Relaxed structures from a DFT study of CH3C(C)C(C)CH3 adsorbed on Ru/Si-terminated CsCl-type RuSi(110) precovered with 14.4 Si per nm²

They can include metastable forms and reference structures, such as a clean host or a free molecule. Learned potentials proposed many of the starting structures, and made any amorphous part.

A slab (C6H6Ru32Si46), relaxed in rev-vdW-DF2 with the first 32 atoms held:
90
Lattice="10.1525 0 0 -3.3842 9.5719 0 0 0 25" pbc="T T F"
Ru 0.846 1.196 6
Si 3.384 1.196 6
Ru 5.922 1.196 6
Si 8.46 1.196 6
Si 0 3.59 6
Ru 2.538 3.59 6
Si 5.076 3.59 6
Ru 7.614 3.59 6
Ru -0.846 5.982 6
Si 1.692 5.982 6
Ru 4.23 5.982 6
Si 6.768 5.982 6
Si -1.692 8.375 6
Ru 0.846 8.375 6
Si 3.384 8.375 6
Ru 5.922 8.375 6
Si 0 0 8.072
Ru 2.538 0 8.072
Si 5.076 0 8.072
Ru 7.614 0 8.072
Ru -0.846 2.393 8.072
Si 1.692 2.393 8.072
Ru 4.23 2.393 8.072
Si 6.768 2.393 8.072
Si -1.692 4.786 8.072
Ru 0.846 4.786 8.072
Si 3.384 4.786 8.072
Ru 5.922 4.786 8.072
Ru -2.538 7.179 8.072
Si 0 7.179 8.072
Ru 2.538 7.179 8.072
Si 5.076 7.179 8.072
Ru 0.831 1.208 10.149
Ru 5.91 1.212 10.129
Si 3.434 1.285 10.079
Ru 2.539 3.607 10.142
Si 5.092 3.638 10.136
Si 6.78 5.994 10.09
Si 3.337 8.322 10.137
Ru 0.84 8.357 10.123
Ru 5.948 8.362 10.147
Si 8.44 1.156 10.162
Si -0.008 3.541 10.158
Ru 7.622 3.572 10.159
Si 1.666 5.938 10.2
Ru -0.881 5.994 10.182
Ru 4.221 5.987 10.19
Si -1.667 8.418 10.16
Si 10.109 0.026 12.13
Ru 2.714 0.235 12.138
Si 1.711 9.509 12.142
Si 6.777 2.326 12.16
Si 1.766 2.41 12.19
Ru 4.381 2.633 12.237
Ru 0.736 4.584 12.242
Si -1.644 4.699 12.159
Ru 6.092 4.994 12.249
Si -0.037 7.133 12.17
Si 5.116 7.173 12.156
Ru 4.092 9.382 12.16
Ru 9.161 2.181 12.328
Ru 2.312 7.052 12.289
Si 3.466 4.867 12.391
Ru -2.449 7.418 12.372
Si -1.438 8.799 14.047
Si 5.875 3.646 14.297
Si 7.367 5.649 14.312
Si 6.447 0.304 14.41
Si 4.063 0.588 14.359
Si 4.159 7.873 14.359
Si 7.809 2.181 14.533
Si 1.225 3.367 14.503
Si -0.387 5.124 14.452
Si -0.089 1.434 14.629
Si 3.644 2.904 14.643
Si 3.011 5.895 14.641
Si 0.927 7.048 14.589
Si 6.491 7.802 14.645
C -0.039 8.573 15.267
C -2.718 9.355 15.308
C -0.681 8.812 16.604
C -1.983 9.261 16.626
H 1.087 9.252 17.736
H 0.266 1.101 17.781
H 0.558 7.571 17.844
C 0.19 8.611 17.809
C 0.624 0.06 17.854
H 6.489 9.002 17.939
H -0.312 8.829 18.759
H -2.186 9.535 18.782

A slab (C6H6Ru32Si46), relaxed in rev-vdW-DF2 with the first 32 atoms held:
90
Lattice="10.1525 0 0 -3.3842 9.5719 0 0 0 25" pbc="T T F"
Ru 0.846 1.196 6
Si 3.384 1.196 6
Ru 5.922 1.196 6
Si 8.46 1.196 6
Si 0 3.59 6
Ru 2.538 3.59 6
Si 5.076 3.59 6
Ru 7.614 3.59 6
Ru -0.846 5.982 6
Si 1.692 5.982 6
Ru 4.23 5.982 6
Si 6.768 5.982 6
Si -1.692 8.375 6
Ru 0.846 8.375 6
Si 3.384 8.375 6
Ru 5.922 8.375 6
Si 0 0 8.072
Ru 2.538 0 8.072
Si 5.076 0 8.072
Ru 7.614 0 8.072
Ru -0.846 2.393 8.072
Si 1.692 2.393 8.072
Ru 4.23 2.393 8.072
Si 6.768 2.393 8.072
Si -1.692 4.786 8.072
Ru 0.846 4.786 8.072
Si 3.384 4.786 8.072
Ru 5.922 4.786 8.072
Ru -2.538 7.179 8.072
Si 0 7.179 8.072
Ru 2.538 7.179 8.072
Si 5.076 7.179 8.072
Si -0.018 3.541 10.144
Ru 2.548 3.586 10.148
Ru 7.646 3.562 10.127
Ru -0.846 5.989 10.103
Ru 4.233 5.98 10.134
Si -1.657 8.42 10.135
Ru 0.825 8.415 10.146
Ru 5.898 8.388 10.115
Si 8.432 1.143 10.185
Ru 0.87 1.183 10.185
Si 3.399 1.226 10.205
Ru 5.918 1.204 10.174
Si 5.114 3.638 10.172
Si 1.644 5.93 10.15
Si 6.807 6.03 10.154
Si 3.347 8.32 10.172
Si 6.793 2.398 12.139
Ru -2.46 7.325 12.139
Si 5.087 -0.001 12.204
Si 1.737 2.383 12.213
Ru 0.708 4.623 12.181
Si -1.681 4.788 12.191
Si 3.401 4.857 12.177
Ru 6.085 4.933 12.182
Ru 2.353 7.036 12.189
Si 5.117 7.14 12.19
Si -0.056 7.166 12.178
Ru 4.115 9.367 12.243
Si 6.759 9.556 12.175
Ru 9.204 2.22 12.271
Ru 4.337 2.609 12.252
Ru 2.692 0.13 12.415
Si 5.329 2.637 14.385
Si -0.428 5.34 14.4
Si 3.257 6.299 14.396
Si 0.2 1.639 14.536
Si 8.146 2.184 14.524
Si 1.202 3.683 14.455
Si 7.22 5.024 14.48
Si 1.108 7.168 14.486
Si 7.087 7.396 14.51
Si 4.798 8.002 14.541
Si 6.889 0.3 14.554
Si 3.495 3.971 14.557
Si -1.784 9.354 14.684
Si 0.515 9.451 14.725
C 6.824 3.339 15.33
C 5.297 1.021 15.364
C 5.725 1.593 16.706
C 6.503 2.74 16.68
H 8.221 3.461 17.74
C 5.346 0.819 17.931
C 7.127 3.398 17.875
H 2.39 9.373 17.885
H 4.251 0.693 17.976
H 6.765 4.435 17.974
H 6.929 2.873 18.817
H 5.676 1.288 18.865

A slab (C6H6Ru32Si46), relaxed in rev-vdW-DF2 with the first 32 atoms held:
90
Lattice="10.1525 0 0 -3.3842 9.5719 0 0 0 25" pbc="T T F"
Ru 0.846 1.196 6
Si 3.384 1.196 6
Ru 5.922 1.196 6
Si 8.46 1.196 6
Si 0 3.59 6
Ru 2.538 3.59 6
Si 5.076 3.59 6
Ru 7.614 3.59 6
Ru -0.846 5.982 6
Si 1.692 5.982 6
Ru 4.23 5.982 6
Si 6.768 5.982 6
Si -1.692 8.375 6
Ru 0.846 8.375 6
Si 3.384 8.375 6
Ru 5.922 8.375 6
Si 0 0 8.072
Ru 2.538 0 8.072
Si 5.076 0 8.072
Ru 7.614 0 8.072
Ru -0.846 2.393 8.072
Si 1.692 2.393 8.072
Ru 4.23 2.393 8.072
Si 6.768 2.393 8.072
Si -1.692 4.786 8.072
Ru 0.846 4.786 8.072
Si 3.384 4.786 8.072
Ru 5.922 4.786 8.072
Ru -2.538 7.179 8.072
Si 0 7.179 8.072
Ru 2.538 7.179 8.072
Si 5.076 7.179 8.072
Ru 0.828 1.204 10.111
Si 3.405 1.217 10.112
Ru 2.534 3.586 10.132
Ru 0.868 8.342 10.114
Si -1.687 8.383 10.149
Ru 5.914 8.369 10.132
Ru 5.92 1.185 10.161
Si 8.453 1.168 10.186
Si -0.022 3.555 10.159
Si 5.1 3.601 10.171
Ru 7.62 3.564 10.156
Ru -0.885 5.985 10.154
Si 1.659 5.982 10.158
Ru 4.232 5.981 10.153
Si 6.773 6.009 10.188
Si 3.365 8.345 10.191
Ru 2.61 0.055 12.089
Si 3.359 4.816 12.1
Si 0.005 0.019 12.158
Si 1.712 2.366 12.197
Si 6.803 2.371 12.202
Ru 4.243 2.465 12.229
Ru 0.779 4.726 12.184
Ru 5.972 4.808 12.239
Si 8.454 4.796 12.21
Si 5.069 7.138 12.234
Si -0.034 7.184 12.222
Si 1.7 9.567 12.239
Ru 9.316 2.291 12.274
Ru 2.456 7.091 12.266
Ru -2.557 7.304 12.276
Ru 4.192 9.449 12.259
Si 4.549 3.837 14.246
Si 1.548 4.115 14.322
Si 6.739 0.576 14.521
Si 0.123 1.54 14.528
Si 4.548 1.474 14.55
Si 8.112 2.465 14.492
Si -0.12 5.686 14.488
Si 1.163 7.639 14.506
Si -2.898 8.677 14.549
Si -0.456 9.39 14.499
Si 6.745 4.378 14.644
Si 7.835 6.386 14.568
Si 4.797 8.311 14.594
Si 3.204 6.571 14.658
C 3.127 4.73 15.172
C 1.382 2.597 15.305
C 2.205 2.811 16.455
C 3.038 3.954 16.457
H 4.964 4.41 17.284
H 1.521 1.002 17.402
C 2.185 1.85 17.618
C 3.903 4.364 17.601
H 3.189 1.449 17.833
H 3.643 5.383 17.937
H 1.821 2.337 18.536
H 3.829 3.687 18.461

A slab (C6H6Ru32Si46), relaxed in rev-vdW-DF2 with the first 32 atoms held:
90
Lattice="10.1525 0 0 -3.3842 9.5719 0 0 0 25" pbc="T T F"
Ru 0.846 1.196 6
Si 3.384 1.196 6
Ru 5.922 1.196 6
Si 8.46 1.196 6
Si 0 3.59 6
Ru 2.538 3.59 6
Si 5.076 3.59 6
Ru 7.614 3.59 6
Ru -0.846 5.982 6
Si 1.692 5.982 6
Ru 4.23 5.982 6
Si 6.768 5.982 6
Si -1.692 8.375 6
Ru 0.846 8.375 6
Si 3.384 8.375 6
Ru 5.922 8.375 6
Si 0 0 8.072
Ru 2.538 0 8.072
Si 5.076 0 8.072
Ru 7.614 0 8.072
Ru -0.846 2.393 8.072
Si 1.692 2.393 8.072
Ru 4.23 2.393 8.072
Si 6.768 2.393 8.072
Si -1.692 4.786 8.072
Ru 0.846 4.786 8.072
Si 3.384 4.786 8.072
Ru 5.922 4.786 8.072
Ru -2.538 7.179 8.072
Si 0 7.179 8.072
Ru 2.538 7.179 8.072
Si 5.076 7.179 8.072
Si 3.391 1.226 10.131
Ru 7.61 3.57 10.119
Si 1.674 5.928 10.133
Ru -0.87 5.979 10.13
Ru 4.238 5.966 10.148
Si 6.783 6.004 10.094
Si -1.696 8.408 10.129
Ru 0.814 8.389 10.119
Ru 0.845 1.198 10.181
Ru 5.902 1.2 10.153
Si 8.448 1.159 10.194
Si -0.021 3.552 10.169
Ru 2.547 3.585 10.175
Si 5.084 3.608 10.151
Si 3.378 8.342 10.156
Ru 5.927 8.379 10.166
Si 6.761 2.36 12.149
Si -1.653 4.748 12.138
Si 0.021 7.121 12.079
Ru 2.416 7.095 12.138
Si 1.712 9.545 12.131
Ru 2.647 0.161 12.247
Si 1.696 2.419 12.21
Ru 0.742 4.689 12.239
Ru 6.068 4.927 12.19
Si 5.108 7.159 12.164
Si 0.008 0.057 12.343
Ru 9.153 2.3 12.259
Ru 4.336 2.539 12.326
Si 3.449 4.838 12.288
Ru -2.404 7.352 12.275
Ru 4.111 9.43 12.251
Si -1.107 8.313 14.225
Si 3.728 0.799 14.339
Si 5.856 3.57 14.285
Si 7.313 5.56 14.269
Si 1.646 7.49 14.328
Si 4.637 7.911 14.434
Si -0.032 1.395 14.548
Si 7.874 2.233 14.499
Si 1.116 3.488 14.464
Si -0.404 5.31 14.472
Si 3.348 5.942 14.505
Si 6.769 0.209 14.66
Si 3.531 3.141 14.677
Si 6.903 7.855 14.691
C 0.019 7.063 15.115
C 1.664 9.216 15.16
C 0.317 7.643 16.487
C 1.143 8.743 16.511
H -1.435 6.989 17.529
H 4.617 1.027 17.578
H -0.029 5.938 17.737
C -0.339 6.995 17.664
C 1.524 9.542 17.718
H 2.62 9.537 17.851
H -0.109 7.487 18.616
H 1.064 9.178 18.645

A slab (Ru32Si46), relaxed in rev-vdW-DF2 with the first 32 atoms held:
78
Lattice="10.1525 0 0 -3.3842 9.5719 0 0 0 25" pbc="T T F"
Ru 0.846 1.196 6
Si 3.384 1.196 6
Ru 5.922 1.196 6
Si 8.46 1.196 6
Si 0 3.59 6
Ru 2.538 3.59 6
Si 5.076 3.59 6
Ru 7.614 3.59 6
Ru -0.846 5.982 6
Si 1.692 5.982 6
Ru 4.23 5.982 6
Si 6.768 5.982 6
Si -1.692 8.375 6
Ru 0.846 8.375 6
Si 3.384 8.375 6
Ru 5.922 8.375 6
Si 0 0 8.072
Ru 2.538 0 8.072
Si 5.076 0 8.072
Ru 7.614 0 8.072
Ru -0.846 2.393 8.072
Si 1.692 2.393 8.072
Ru 4.23 2.393 8.072
Si 6.768 2.393 8.072
Si -1.692 4.786 8.072
Ru 0.846 4.786 8.072
Si 3.384 4.786 8.072
Ru 5.922 4.786 8.072
Ru -2.538 7.179 8.072
Si 0 7.179 8.072
Ru 2.538 7.179 8.072
Si 5.076 7.179 8.072
Ru 0.845 1.19 10.148
Si -0.017 3.545 10.141
Ru 2.57 3.569 10.141
Ru 7.626 3.568 10.121
Ru -0.841 5.981 10.111
Ru 4.228 5.979 10.142
Si 6.786 6.004 10.146
Ru 0.844 8.385 10.14
Ru 5.885 8.386 10.125
Si 3.406 1.23 10.19
Ru 5.914 1.199 10.184
Si 8.425 1.164 10.172
Si 5.106 3.613 10.184
Si 1.667 5.953 10.157
Si 3.359 8.343 10.194
Si -1.663 8.419 10.15
Si -1.646 4.813 12.132
Ru -2.51 7.27 12.132
Si 10.123 0.016 12.154
Ru 9.213 2.294 12.22
Si 1.697 2.38 12.2
Si 6.764 2.422 12.225
Ru 0.787 4.647 12.155
Si 3.412 4.816 12.17
Ru 6.05 4.895 12.179
Ru 2.428 7.056 12.216
Si -0.041 7.163 12.179
Si 5.107 7.163 12.198
Si 1.688 9.563 12.217
Ru 2.606 0.081 12.252
Ru 4.295 2.534 12.32
Ru 4.156 9.438 12.294
Si -0.315 5.299 14.348
Si 0.157 1.748 14.447
Si 1.415 3.693 14.445
Si 7.374 4.973 14.373
Si 3.788 3.889 14.543
Si 3.275 6.298 14.469
Si 1.113 7.174 14.454
Si 6.851 7.316 14.491
Si 4.634 8.178 14.531
Si -2.088 9.275 14.462
Si 6.907 0.683 14.569
Si 4.786 1.713 14.607
Si 8.183 2.606 14.566
Si 0.171 9.341 14.601
